First-principles data

formula; space group; system; method; remark; result; observed
BiAg2ScS4; P2/m; -; GGA-PBEsol; -; theoretical electronic band gap 0.56 eV; -
Au7Co; Fm-3m; -; PET-OMat-S (machine-learned potential); not the ground state; compression modulus 136 GPa; -
ZnCd2SSe2; Cmc2_1; -1.2% strain applied along the [100] axis; r²SCAN; -; "directional harmonic mean hole mass ⟨1/mh*⟩⁻¹ 0.328 m0; E_strain 0.735 meV per atom; uniaxial stress (tension positive) -0.693 GPa"; -
CsRbCa2Sb2; P4mm; -; GGA-PBEsol; doubtful; CBM effective mass 0.59 m0; -
GaAlLi2K4P4; I222; ε_biax = -0.75% in the (001) plane; MACE-MPA-0+D3(BJ) (machine-learned potential); -; "E_strain 0.596 meV per atom; average in-plane stress (σxx + σyy)/2 (tensile > 0) -0.584 GPa"; -
SnCr2Nb6; Imm2; (001)-plane biaxial strain: +3%, cell clamped out of plane; r²SCAN; -; "mean nearest-neighbour distance 2.729 angstrom; minimum first-shell coordination distance d_min of Nb 2.623 angstrom; longest Nb bond length in the first coordination shell 3.453 angstrom"; -
AlFeOsTi; F-43m; (001)-plane biaxial strain: +3.6%, cell clamped out of plane; WC; -; "density of states within about 0.2 eV of the Fermi energy 0.772 states/eV per atom; Fermi-surface average of vF 2.430 10⁵ m/s; spin polarization near the Fermi level -79.60 %; largest single-site spin moment (m_max) 1.130 μB"; -
Sn4Au2Cu; C2/m; -; GGA-PBEsol; -; density of states within about 0.2 eV of the Fermi energy 0.334 states/eV per atom; -
MgHF; Pmn2_1; -; CHGNet 0.3.0 (machine-learned potential); -; volume per atom 11.2 Å³ per atom; -
CdPbSTe; R3m; pressurized to 1.5 GPa; LDA; -; theoretical electronic band gap 0.00 eV; -
4Hb-tantalum disulfide; -; -1.5% strain applied along the [1-100] axis; r2SCAN+D3(BJ); -; "unit cell dimension c 23.85 angstrom; D_calc 7.133 g/cm³; mean nearest-neighbour distance 2.454 angstrom; minimum first-shell coordination distance d_min of S 2.450 angstrom; longest S bond length in the first coordination shell 2.471 angstrom; average transverse strain 0.308 %"; "unstrained TaS2 (4Hb, P63/mmc): a = 3.332, c = 23.62 Å; unstrained TaS2 (trigonal): density = 7.16 g/cm³ (powder, x-ray diffraction)"
La6GeTe3S2; C2/m; -1.2% strain applied along the [010] axis; EV93; -; theoretical electronic band gap 0.00 eV; -
WTaSSe3; P-3m1; pressurized to 8 GPa; BEEF-vdW; -; volume per atom 19.0 Å³ per atom; -
Au3Zr; Pmmn; -; HSE06; -; volume per atom 18.2 Å³ per atom; -
PbSnSr8O12; R-3; +1% strain applied along the [11-20] axis; GGA-PBEsol; -; "onset of the high-absorption region (α ≥ 10/μm) 3.229 eV; reflectance at 589 nm 13.93 %; n(589 nm) 2.191; extinction coefficient at 589 nm 0.000; n(193 nm) 2.277; extinction coefficient at 193 nm 0.809"; -
AsOF; P21; +1% biaxial strain in the (010) plane; PET-OMAD-S+D3(BJ) (machine-learned potential); -; volume per atom 15.6 Å³ per atom; -